First-principles data

orthorhombic Na2W2O7 (space group Cmce)
functional: r2SCAN+D3
remark: of the electrons alone, at long wavelengths
real part of the refractive index: 1.77
birefringence δ: 0.199

rock-salt CaO (space group Fm-3m)
functional: r²SCAN
remark: of the electrons alone, at long wavelengths
real part of the refractive index: 1.88
birefringence δ: 0.000
experimental value: refractive index 1.838 (free lime in clinker)

rutile ZnF2, on the r2SCAN structure
functional: r2SCAN with independent particles and HSE06's gap, at long wavelengths
real part of the refractive index: 1.50
birefringence δ: 0.0240
experimental value: refractive index 1.497 (rutile, single crystal)

1:2 ordered perovskite Ba3MgTa2O9, on the r2SCAN+rVV10 structure
functional: r²SCAN
remark: of the electrons alone, at long wavelengths
real part of the refractive index: 2.07
birefringence δ: 0.0233